When Sr2Sn (Pnma) (plane: (1 0 0), donors: 5, acceptors: 5, bias: 0.3, permittivity: 101.0) is calculated with HSE06 with spin-orbit coupling, on the junction's k-mesh, the theoretical bandgap of the junction crystal including SOC is 0.57 eV.
When InGeCl3 (R3c) is calculated with HSE06 with spin-orbit coupling, on the junction's k-mesh, the theoretical bandgap of the junction crystal including SOC is 4.30 eV.
When InAsSe (Pnma) is calculated with HSE06 with spin-orbit coupling, on the junction's k-mesh, the theoretical bandgap of the junction crystal including SOC is 1.24 eV.